bare MgO(100), surface Mg atom (bonded to 5 O; 2.2 Å below the adsorbate-free surface's top heavy atom) beside intact adsorbed SiCl4, coverage 0.71 per nm² | PBEsol ΔSCF on r²SCAN+rVV10 geometries (remark: its lab check passed, but had no case like this; a bond of the surface opens) | core-level Mg 2p3/2 binding-energy shift (relative to the substrate's own line) 0.47 eV